- ZnFeNiO₄ (Imma, No. 74), (100)-plane biaxial strain: +1%, cell clamped out of plane: PBE density of states within about 0.4 eV of the Fermi level 0.434 states/eV per atom, largest spin moment on one atom 1.333 μB, energy relative to the unstrained cell 2.288 meV/atom, mean in-plane stress, positive in tension 3.677 GPa
- MnFePt (Cm): vdW-DF density of states within about 0.4 eV of the Fermi level 1.195 states/eV per atom, largest spin moment on one atom 2.790 μB
- TaAlN₂ (P-6, No. 174), lattice parameters set to TaVN₂ values: PBE (remark: doubtful) density of states within about 0.4 eV of the Fermi level 0.274 states/eV per atom
- La₂MgIn₉ (P-3m1, No. 164), (0001)-plane biaxial strain: +3%, cell clamped out of plane: PBE density of states within about 0.4 eV of the Fermi level 0.574 states/eV per atom, energy relative to the unstrained cell 16.02 meV/atom, mean in-plane stress, positive in tension 2.857 GPa
- Na2Ga2Se3Te (P3m1): rev-vdW-DF2 density of states within about 0.4 eV of the Fermi level 0.631 states/eV per atom
- LiAlNbP₃ (Ama2, No. 40): LDA (remark: doubtful: the average over energy may be far from the value at the Fermi level itself, and can even change the other way) density of states within about 0.4 eV of the Fermi level 0.328 states/eV per atom
- Pb₃Ge₁₃ (P3m1, No. 156), at 4 GPa: SCAN density of states within about 0.4 eV of the Fermi level 0.153 states/eV per atom
- Ba₃ZrRu₂O₉ (P-3m1, No. 164): r²SCAN density of states within about 0.4 eV of the Fermi level 0.164 states/eV per atom, spin polarisation near the Fermi level -90.19 %, largest spin moment on one atom 1.113 μB
- NbW₃S₃Se₅ (Pm, No. 6): r2SCAN+rVV10 density of states within about 0.4 eV of the Fermi level 0.231 states/eV per atom
- Sr₂ZrRuO₆ (P4/mcc, No. 124): PBE density of states within about 0.4 eV of the Fermi level 0.272 states/eV per atom, spin polarisation near the Fermi level -52.16 %, largest spin moment on one atom 1.402 μB, energy relative to the I4/m order 20.92 meV/atom
- Lu2Pt8GaSb (R3m): PBEsol (remark: doubtful: the average over energy may be far from the value at the Fermi level itself, and can even change the other way) density of states within about 0.4 eV of the Fermi level 0.435 states/eV per atom
- Ga3ScB2N6 (P3m1): vdW-DF-C09 density of states within about 0.4 eV of the Fermi level 0.243 states/eV per atom
- TiWMo₂S₈ (P3m1, No. 156): PBE+D3(BJ) density of states within about 0.4 eV of the Fermi level 0.131 states/eV per atom
- ordered Hf₀.₃₇₅Zr₀.₆₂₅N (P-6m2, No. 187), ordered, space group P-6m2, 12% unlike pairs: r²SCAN density of states within about 0.4 eV of the Fermi level 0.247 states/eV per atom, energy relative to the P-6m2 order with 38% unlike pairs 1.674 meV/atom
- CoNi₃Si₈ (C2/m, No. 12), +1.5% uniaxial strain parallel to [010]: PBEsol density of states within about 0.4 eV of the Fermi level 0.196 states/eV per atom, energy relative to the unstrained cell 1.615 meV/atom, uniaxial stress, positive in tension 2.894 GPa
- WTe₂ (Pmn2₁, No. 31), (001) biaxial strain, ε = -1.2%: MS2 density of states within about 0.4 eV of the Fermi level 0.232 states/eV per atom